Calculated properties

At the r²SCAN-D4//ωB97X-D3(BJ) level, the gas-phase dissociative ionization e⁻ + GaMe2(GeH3) → GaMe(GeH3) + CH3⁺ + 2 e⁻ (remark: not checked against measurements) shows a 0 K thermochemical threshold energy of 13.05 eV.

At the hybrid DFT (HSE06) level, L12 TiIr3 in Pm-3m (r2SCAN structure) shows an areal ballistic conductance for transport normal to the (001) plane of 0.816 ×10¹⁵ S/m², an areal ballistic conductance for transport normal to the (110) plane of 0.777 ×10¹⁵ S/m² and an areal ballistic conductance for transport normal to the (111) plane of 0.788 ×10¹⁵ S/m².

At the r²SCAN+rVV10 level, a short-circuited Ru(0001)/wurtzite AlN(0001)/Ru(0001) capacitor (12 cation planes thick, hcp Ru strained to fit the film, abrupt single-domain model, planes counted from the interface that the polarization points away from) (remark: not checked against measurements) shows an average Bader charge of the cations in cation plane 7 of 2.40 e, an average Bader charge of the cations in cation plane 8 of 2.40 e, an average Bader charge of the cations in cation plane 9 of 2.40 e, an average Bader charge of the cations in cation plane 10 of 2.40 e, an average Bader charge of the cations in cation plane 11 of 2.40 e and an average Bader charge of the cations in cation plane 12 of 2.28 e.

At the r²SCAN+rVV10 level, an isolated Mn adatom on Cu(100) shows a shortest interatomic distance to Cu at the equilibrium adsorption site (lowest in energy) of 2.51 Å, a height h at the preferred adsorption site, above the top atom of the clean surface of 1.78 Å, a Bader charge in the ground-state adsorption site of 0.53 e and an absolute Hirshfeld spin moment of the adatom at its most stable site of 4.81 μB.

According to DFT (r2SCAN), Ti substitution for Co at the Σ11 (113)[1-10] symmetric tilt GB in fluorite CoSi₂ (solute at its minimum-energy site, area per solute 0.94 nm²) has a minimum Ti-Si distance from the solute of 2.47 Å, a minimum Ti-Co distance from the solute of 2.72 Å, a Bader charge of the Ti solute of 1.26 e and a Voronoi volume of the Ti solute of 13.4 Å³.

At the DD-PBE0 + transition-state theory with r²SCAN prefactors level, oxygen vacancy (V_O) in amorphous indium zinc oxide with In:Zn = 2:1 (168-atom model no. 2) (remark: a learned potential made the glass; not checked against measurements) shows an Ea(D) of the defect (q = +2, 100–400 °C) of 1.02 eV and a lg(D0 / cm² s⁻¹), charge state +2, Arrhenius fit over 100–400 °C of -1.3.

At the PBE0-D3(BJ)//ωB97X-D3(BJ) level, the gas-phase dissociative electron attachment e⁻ + GaH(NEtMe) → GaH⁻ + NEtMe (remark: not checked against measurements) shows a 0 K thermochemical threshold energy of 1.40 eV.

At the transition-state theory on rev-vdW-DF2//r²SCAN+rVV10 level, the reaction benzotriazole → C6H4N3* + H* (by C-H scission) on bare (110) face of molybdenum (surface cell area 1.12 nm², p = 10 Pa) (remark: this method missed its lab check on sticking probabilities; with estimated vibrations) shows an Arrhenius parameter Ea for the rate constant from the adsorbed state at 250 °C of 0.64 eV, a base-10 logarithm of the unimolecular rate constant from the adsorbed state in s⁻¹ at 250 °C of 7.1, a lg(k_rev/s⁻¹), T = 250 °C of 4.4 and a base-10 logarithm of the reactive sticking coefficient, 250 °C of 0.0.

At the hybrid DFT (HSE06) level, LaNi in Cmcm (r2SCAN structure, axes a < c < b) shows a (ρ₀λ)_a, constant mean free path of 12.5 ×10⁻¹⁶ Ω m², a product of bulk resistivity and electron mean free path for current along b, with constant mean free path of 19.7 ×10⁻¹⁶ Ω m², a ρλ along the c axis at constant λ of 8.82 ×10⁻¹⁶ Ω m² and a ρ0λ from the directionally averaged conductivity in the constant-mean-free-path approximation of 12.3 ×10⁻¹⁶ Ω m².

According to PBEsol in Quantum ESPRESSO on r²SCAN+rVV10 geometries, a free-standing (101) film of 10 cation layers cut from polar orthorhombic (Pca21) HfO2 (polar axis c, bare) (remark: not checked against measurements; includes the effect of the field from its faces' net charge; it may have no barrier to the lower form; only metastable) has a surface excess energy per unit area relative to the parent crystal, averaged over both sides of 2.043 J m⁻².

At the DFT (r2SCAN) level, an O atom (of a hydroxyl; neighbours In at 2.19 Å (which has 6 O), In at 2.21 Å (6 O), In at 2.44 Å (6 O); H at 0.966 Å; 0.97 Å from the defect) at interstitial H (charge +1; as a hydroxyl; nearest metals Zn at 2.3 Å, In at 2.6 Å, In at 2.7 Å, In at 2.7 Å and Zn at 3.0 Å) in In-Ga-Zn oxide (amorphous, 5:1:3 metal atomic ratio) (remark: such values missed their lab check; a learned potential made the glass) shows a ¹⁷O quadrupolar coupling constant C_Q of -7.13 MHz and a quadrupolar asymmetry parameter ηQ of 0.56.

According to r²SCAN+rVV10, Sc-doped, O-deficient tetragonal Hf₀.₅Zr₀.₅O₂ (P42/nmc) with Sc on 12.5% of cation sites and compensating vacancies on 3.12% of O sites (Hf₁₄Zr₁₄Sc₄O₆₂ SQS supercell, one configuration, matched to the polar phase's (111) plane at -2% biaxial strain, own lowest-energy orientation) has a mean Sc charge state from Bader partitioning, positive for electron loss of 2.11 e, a mean Hf charge state from Bader partitioning, positive for electron loss of 2.73 e, a mean Zr charge state from Bader partitioning, positive for electron loss of 2.69 e and a mean O charge state from Bader partitioning, positive for electron loss of -1.36 e.